Simulation summary

adsorbed Mo atom on the Si termination of C11b MoSi$_2$(101), ideal cut, lowest-energy termination
functional: r2SCAN + transition-state theory with r2SCAN vibrations
remark: this method missed its lab check on pure metals' adatoms; a lower path may exist; this ideal face wouldn't be stable in equilibrium; may not be converged with the cell's size
decimal logarithm of the thickness-weighted surface mass diffusivity δD in cm³/s at 100 °C, across [010], in the stoichiometric crystal: -59.0
decimal logarithm of the thickness-weighted surface mass diffusivity δD in cm³/s at 300 °C, across [010], in the stoichiometric crystal: -41.3
decimal logarithm of the thickness-weighted surface mass diffusivity δD in cm³/s at 400 °C, across [010], in the stoichiometric crystal: -36.3